First-principles data

- CuZr$_2$N$_3$ in No. 166: r2SCANh mean atomic volume 13.2 Å³/atom
- MgCdSb2 in P21/c: r2SCANh net spin moment 0.00 μ_B/atom
- K22CaCu8O16 in C2: r2SCAN+U mean atomic volume 20.2 Å³/atom
- BeWO$_4$ in No. 216: r²SCAN ρ$_{calc}$ 3.58 g/cc, energy relative to competing phases 45 meV/atom, energy of cohesion 6.34 eV/atom